## Rb3Co4O8 (C2)
r2SCAN+U results
crystal density: 4.00 g cm⁻³